Calculated properties

| Crystal | Symmetry | System | Functional | Remark | Result |
|---|---|---|---|---|---|
| α-Al$_{2}$O$_{3}$ | - | point defect $\mathrm{Ca_{Al}}$, charge 0, spin 1/2, about C1 symmetry, nucleus: Ca with 6 O at 2.08 to 2.31 Å, part of the defect, 2.15 Å from the atom with the most spin | HSE06 hybrid DFT | the isotropic part lacks core polarization | a$_{iso}$ for calcium-43 -11.6 MHz; anisotropic ⁴³Ca hyperfine constant b (A∥ = a + 2b) -3.82 MHz |
| heavily oxygen-doped InN (P63mc, 6.25% of the nitrogen replaced, 2.0×10²¹ dopant atoms/cm³) | - | neutral dopants on a regular lattice, r2SCAN cell of the dopant-free crystal, SOC off | HSE06 on r²SCAN geometries | this method missed its lab check | Fermi energy referenced to the VBM 2.485 eV; shift of the absorption edge to higher energy 2.105 eV; electron optical mass 0.510 mₑ; bare free-carrier plasmon energy 2.33 eV |
| single Os adatom on bare Ti-terminated TiN(111) | - | - | RPBE | the same calculation in r2SCAN+rVV10 missed its lab check on metal adatoms; the program warned about an electronic state; the slab's magnetism may be an artefact | E$_{b}$ of the adatom relative to the free atom (negative = bound) -7.063 eV |
| clean rutile TiO$_{2}$(110) | - | ordered monolayer of the phosphonic acid C10H6F17O3P (R-PO(OH)2 → RPO3H* + H*, R = 1H,1H,2H,2H-perfluorodecyl, H* on a surface anion), molecular coverage 2.61 nm⁻², 1 per periodic cell | optB88-vdW on rev-vdW-DF2 geometries | not checked against measurements; sensitive to the slab's thickness | SAM formation energy per molecule vs the unfunctionalized surface and gas-phase precursor (negative if exothermic) -3.84 eV |
| glassy Ga$_{2}$O$_{3}$ | - | one triplet O2 molecule, at one cell's bottleneck, in a ring of 5 Ga and 5 O atoms, centred 1.44 Å from the nearest atom of the undisturbed glass, closest contact O to Ga 2.17 Å, at the transition state | r²SCAN+rVV10 | a learned potential made the glass; bonds of the glass change; the search can miss sites where the gas takes an electron or reacts; the gas is partly an ion, which semilocal DFT favours | QTAIM charge of the molecule -0.35 e; molecular spin moment ratio μ$_{mol}$/μ$_{free}$ 0.81; guest molecule bond length 1.273 angstrom; maximum displacement magnitude among the glass matrix atoms 1.21 angstrom; glass deformation energy E$_{def}$ 1.88 eV |
| SiO2 on Si0.75Ge0.25(001) strained to Si | - | Si dangling bond (backed by two Si and one Ge, a model of the Pb1 centre) near the interface, 1.0 Å into the Si0.75Ge0.25 from interface 1, total charge -1, reaction: Si-H → H in one of that atom's back bonds | HSE06 hybrid DFT | one path at one site in one model; a carrier stays in the bands, so the reacting atoms have another charge; this method missed its lab check | barrier for the forward reaction 1.97 eV; barrier height for the reverse reaction 0.05 eV; reaction energy, ΔE 1.91 eV |
| a-InGaO (In:Ga = 3:1) | - | In atom (bonded to 6 O; 2.55 Å from the defect) at interstitial H (charge -1; as a hydroxyl; nearest metals In at 2.5 Å, In at 2.5 Å, In at 2.8 Å, In at 3.0 Å and In at 3.3 Å) | LAK on r²SCAN geometries | such values missed their lab check, which had only other elements; a learned potential made the glass; it may ionize in a larger cell; metals trap two of the electrons, and in HSE06 such forms are almost never as stable as charge +1; includes a lasting rearrangement of the glass; the sign means little, as η is near 1 | C_Q(¹¹⁵In) -189 MHz |
| interstitial-type O defect near the boundary of non-crystalline Al$_{2}$O$_{3}$ on non-crystalline SiO$_{2}$ | - | 5.5 Å inside a-SiO$_{2}$ from interface 1, Si coordination number 2 (q = +1) and 2 (q = -2) | HSE06 hybrid DFT | one site in one model; includes a wider rearrangement of the stack; the defect moves or rebonds away from this site; not converged with the cell's size; its depth differs with its charge; this method missed its lab check | (0/-2) charge transition level above the VBM of amorphous Al$_{2}$O$_{3}$ 1.68 eV; E$_{C}$ − E$_{t}$ (0/-2, a-Al$_{2}$O$_{3}$) 3.76 eV; (0/-2) charge transition level above the VBM of amorphous SiO$_{2}$ 2.19 eV; E$_{C}$ − E$_{t}$ (0/-2, a-SiO$_{2}$) 5.28 eV |
| m-O$_{2}$Zr | - | $\mathrm{Mg_{Zr}}$-$\mathrm{N_{O}}$, charge 0, spin 1/2, on the O site with 3 Zr at a mean 2.09 Å, about C1 symmetry, nucleus: O with 3 Zr at 2.03 to 2.14 Å, 2.67 Å from the atom with the most spin | HSE06 hybrid DFT | - | smallest-magnitude principal value of the ¹⁷O hyperfine tensor -6.53 MHz; principal component of A(¹⁷O) with the second-largest magnitude -6.62 MHz; largest-magnitude principal value of the ¹⁷O hyperfine tensor -23.3 MHz; core contribution to the ¹⁷O Fermi contact term 4.43 MHz |
| ordered Mg$_{0.125}$Zn$_{0.875}$Se | F$\bar{4}$3m, no. 216 | point defect $\mathrm{Pd_{Mg}}$, ordered alloy | r2SCAN meta-GGA | - | Bader charge of the Pd atom in charge state 0 0.30 e; Bader charge of the Pd atom in charge state -1 0.14 e |
| Si–C bond breaking by F⁻ in aqueous solution for SiF$_{3}$–CH$_{2}$Cl, a cluster model of an unexposed or plasma-treated low-k dielectric film | - | explicit solvation by 3 further H2O, 1 mol dm⁻³ etchant, by an associative mechanism | B3LYP-D4/C-PCM | this method missed its lab check | free energy rise between the two structures that determine the ωB97M-V barrier (25 °C) 128.0 kJ/mol |
| Pd2Si | P-62m | Au migration by the vacancy mechanism, on Pd's site, paired with a vacancy of Pd, rich limits set by the pure elements or spontaneous vacancies, ignoring other compounds | r2SCAN meta-GGA | this method missed its lab check; diffusion in real samples may be far faster | activation energy of diffusion with equilibrium vacancies, Pd-rich 2.57 eV; activation energy of diffusion with equilibrium vacancies, Si-rich 1.53 eV |
| ($\bar{1}$11) facet of monoclinic HfO$_{2}$ hydroxylated to 2.3 terminal and 2.3 bridging OH sites per nm² | - | band of the Hf-O stretch of OH bonded to Hf (one mode per cell) at the reacting site before the step O-H* + MoOCl4 → O-MoOCl3* + HCl, simulation cell of 1.3 nm² | DFT (PBEsol) | other bonds also changed, which the equation doesn't show | mean bond length ⟨r⟩ of the stretching bonds 2.049 angstrom |
| zircon-type HfO$_{4}$Si | - | point defect $\mathrm{La_{Hf}}$, charge +1, spin 1, about C1 symmetry, nucleus: O with 1 Si at 1.60 Å, 1 Hf at 2.12 Å and 1 La at 2.44 Å, 2.41 Å from the atom with the most spin | r²SCAN on HSE06 geometries | the defect's images may have set the spin's place | nuclear quadrupole coupling constant of ¹⁷O 3.54 MHz; site spin magnetisation (Voronoi-cell integration) 0.106 electrons |
| the reaction Mo(PhEt)2* + O* → Mo(cyclo[C(CHCH3)CHCHCHCHCH])(PhEt)* + OH* on Mo(321) precovered with 7.8 O per nm² | - | 1.67 nm² cell, PhEt: ethylbenzene | rev-vdW-DF2 | this method missed its lab check on clean surfaces' barriers; the barrier may be far too high, as the path may not begin at the reactant's lowest pose; the clean surface was searched harder than the layer; only an estimate, as no saddle converged; it binds differently on the clean surface; the clean surface's cell may differ in width | change in apparent activation energy relative to the clean surface, both measured from the gas phase 4.15 eV |
| thermal ALD of TiSi2 on Si/Ti-terminated C54-TiSi2(131) (axes a < b < c) from TiF4, then SiH4, then H2 | - | doses: 10 Pa for 2 s then 100 Pa for 10 s then 100 Pa for 10 s, with 5 s purges | a mean-field microkinetic model on RPBE//rev-vdW-DF2 (worse than guessing on published processes) | this model missed its lab check; some by-products' volatility is assumed; saturation is unsure, as dense layers rebuild the surface; self-limited growth | net GPC (Si, 400 °C) 4.0 atoms/nm²; net GPC (Ti, 400 °C) 2.0 atoms/nm² |
| InP | - | point defect $\mathrm{Cr_{In}}$, lowest formation energy configuration for each q | HSE06 hybrid DFT | - | shift of the defect formation energy on -1.5% hydrostatic volume change, q = +1, Fermi level pinned at the valence band maximum -77 meV; shift of the defect formation energy on +1.5% hydrostatic volume change, q = +1, Fermi level pinned at the valence band maximum 73 meV; ΔE$_{f}$ at -2% biaxial strain in the (001) plane, lowest-energy defect orientation, q = +1, E$_{F}$ = E$_{VBM}$ -32 meV; ΔE$_{f}$ at +2% biaxial strain in the (001) plane, lowest-energy defect orientation, q = +1, E$_{F}$ = E$_{VBM}$ 208 meV; formation enthalpy change of the defect in charge state +1 with uniaxial loading along [110] to -1% strain, preferred orientation, Fermi energy at the valence-band edge 27 meV; formation enthalpy change of the defect in charge state +1 with uniaxial loading along [110] to +1% strain, preferred orientation, Fermi energy at the valence-band edge 54 meV |
| 3C-SiC (F-43m) with Cd on 1.56% of the Si sites (7.6×10²⁰ cm⁻³) | - | periodic array of neutral dopants, at the undoped r2SCAN lattice, no spin-orbit coupling | r2SCAN meta-GGA | not checked against measurements; the valence band edge is ill-defined | calculated mean height above the valence band edge of the majority-spin impurity band in the forbidden gap 0.17 eV; calculated lowest energy of the dopant-induced majority-spin band in the gap, referenced to the top of the valence band 0.06 eV; calculated in-gap impurity band (IB) upper edge for majority spin (VBM = 0) 0.25 eV; proportion of majority-spin in-gap impurity band states occupied by electrons 100 %; Cd character of the majority-spin in-gap impurity band 13 %; total projected weight on Cd's neighbors of the in-gap impurity states in the majority spin channel 32 % |
| hydroxylated α-cristobalite SiO$_{2}$(101) (single silanols, 4.9 OH/nm²) | - | Cl atom (in C2H6ClO3Si; bonded to Si) of the adsorbed product of the step O-SiMe2Cl* + O3 → O-SiMeCl(OOOMe)* (earlier: SiMe2Cl2 binds at O-H and loses Cl as HCl), θ = 0.61 nm⁻² | r²SCAN ΔSCF on r²SCAN+rVV10 geometries | its lab check passed, but had no case like this; the product may have lower forms | Cl 2p3/2 BE (vs. E$_{vac}$ of the adsorbate-free surface, one-point calibration to experiment) 205.58 eV |
| a-InGaO (In:Ga = 1:5) | - | Ga atom (bonded to 5 O at 1.88 to 2.00 Å) (the lower in coupling of 2 such), melt-quench model no. 4, without defects | r2SCAN meta-GGA | such values missed their lab check; a learned potential made the glass | NQCC C_Q for Ga-71 -23.9 MHz; electric-field-gradient (EFG) asymmetry η 0.50 |
| WBr5 adsorbed on Si-terminated tetragonal WSi2(112) precovered with 6.4 Cl per nm² | - | 1.24 nm² cell | rev-vdW-DF2 | the layer has a lower arrangement that the search missed; may include a further rebuilding of the surface; a rough estimate, and no saddle | energy cost of forcing the molecule through the layer, with respect to the gas 0.19 eV |
| HfN | Fm$\bar{3}$m, no. 225 | Ta_Hf at the (111) CTB with a cation twin plane | r2SCAN meta-GGA | - | net atomic charge of Ta from Bader analysis, site nearest the fault plane 1.46 e; d$_{NN}$(Ta), site closest to fault plane 2.285 angstrom; Q$_{Bader}$(Ta), far from the fault 1.69 e; nearest-neighbor distance of Ta far from the fault 2.277 angstrom; ΔV$_{rel}$ at a site remote from the fault plane -2.0 Å³ |
| gas-phase reaction HfCp2Cl2 + HOSiH2OSiH2OH → Hf(OSiH2OSiH2OH)CpCl2 + CpH | - | second reactant: a molecular model of a pair of neighbouring silanols; surface modeled: silica | PW6B95-D3(BJ)//ωB97X-D3(BJ) | not checked against measurements; the new group bends back onto the metal, which a surface may not allow | ΔH$_{rxn}$ at 298 K -28.2 kJ/mol |
| non-crystalline In–Ga–Zn oxide with [In]:[Ga]:[Zn] = 2:1:3 | - | Zn atom (neighbours O at 1.90, 1.91, 2.04, 2.19 and 2.43 Å; nearest metal Zn at 2.58 Å; 2.49 Å from the defect) at interstitial H (charge +1; as a hydroxyl; nearest metals Zn at 2.4 Å, Zn at 2.5 Å, In at 2.5 Å, Ga at 2.7 Å and In at 2.7 Å) | HSE06 on r²SCAN geometries | such values missed their lab check; a learned potential made the glass; includes a lasting rearrangement of the glass | ⁶⁷Zn C_Q 28.9 MHz; electric-field-gradient (EFG) asymmetry η 0.67 |
| zinc-blende AsB | - | point defect $\mathrm{C_{i}}$, in the lowest-energy configuration along its migration path | r2SCAN meta-GGA | not checked against measurements | relaxation volume for q = -2, E$_{F}$ at the VBM 11.7 Å³; V$_{rel}$ (q = -2, E$_{F}$ = CBM) 13.9 Å³ |
| non-crystalline In–Ga–Zn oxide with [In]:[Ga]:[Zn] = 1:4:1 | - | Zn atom (bonded to 4 O at 1.90 to 2.06 Å), melt-quench model no. 4, without defects | r2SCAN meta-GGA | such values missed their lab check; a learned potential made the glass | ⁶⁷Zn C_Q 21.8 MHz; electric-field-gradient (EFG) asymmetry η 0.26 |
| GaN | - | $\mathrm{O_{N}}$-$\mathrm{F_{i}}$, charge 0, Cs symmetry, atom: the defect's O, with 3 Ga and 1 F as neighbours | r2SCAN meta-GGA | - | ω$_{E}$ (stiffest axis, all other atoms clamped) 667 1/cm; Einstein-oscillator wavenumber ν̃_E for one atom vibrating along its second-stiffest axis in an otherwise rigid lattice 432 1/cm; lowest vibrational wavenumber from the single-atom partial Hessian (all other atoms frozen) 304 1/cm |
| non-crystalline In–Ga–Zn oxide with [In]:[Ga]:[Zn] = 4:1:1 | - | O atom (bonded to 2 In and 1 Zn; 3.13 Å from the defect) at an O vacancy with one H 2.6 Å away (charge -1; as H on metal; the missing O was bonded to 3 In and 1 Zn; the metals nearest to the vacant site are Ga at 1.7 Å, In at 1.7 Å, In at 2.5 Å, In at 2.9 Å and Zn at 3.2 Å) | HSE06 on r²SCAN geometries | such values missed their lab check; a learned potential made the glass; metals trap two of the electrons, and in HSE06 such forms are almost never as stable as charge +1 | electric quadrupole coupling constant C_Q of the O-17 nucleus 5.36 MHz |
| isolated Fe adatom on the bare MgO(100) surface | - | - | DFT (PBEsol) | the same calculation in r2SCAN+rVV10 missed its lab check on barriers | adatom migration barrier for hopping in the most favorable direction 0.708 eV |
| reaction Ru(chd)(CO)3* → Ru(chd)(CO)2* + CO* on Al-terminated RuAl(100) precovered with 1.2 chd per nm² | - | 1.61 nm² cell, chd: 1,3-cyclohexadiene | RPBE//rev-vdW-DF2 | the saddle has no imaginary mode on a rigid slab; DFT didn't follow the whole path; it binds differently on the clean surface | change in apparent activation energy relative to the clean surface, both measured from the gas phase 0.80 eV |
| SiO$_{2}$ on the Si$_{3}$N$_{4}$ substrate | - | Si atom (bonded to 2 O at 1.63 to 1.66 Å, 1 N at 1.72 Å and 1 Si at 2.30 Å; 1.4 Å from the defect's centre; 0.5 Å into the amorphous SiO2 from the interface) at an O vacancy (charge 0; 0.2 Å into the amorphous SiO2 from the interface) in a stack | PBEsol ΔSCF on HSE06 geometries | atoms' shifts narrowly missed their lab check; one small model of the interface; the frozen core made Si's shifts 12% too large in test molecules | change in the same atom's Si 2p binding energy on introducing the defect -0.89 eV; initial-state contribution to the Si 2p core-level shift relative to the same atom without the defect -0.51 eV; final-state contribution to the Si 2p core-level shift relative to the same atom without the defect -0.38 eV |
| cubic Y2O3 | Ia-3 | Hf on Y's site next to a vacancy of O, charge -1, on the Y site with 6 O at 2.25 to 2.33 Å, atom: Y with 5 O at 2.26 to 2.33 Å, 2.3 Å from the defect | r²SCAN ΔSCF | such values missed their lab check, which had only other elements; less sure, as charge may have moved towards the hole | Y 3d core-level shift relative to the same site in the perfect crystal -0.99 eV; Y 3d BE shift referenced to the mean over Y sites in the pristine host -0.91 eV; screening contribution to the Y 3d binding-energy shift with respect to the corresponding site in the pristine crystal -0.86 eV |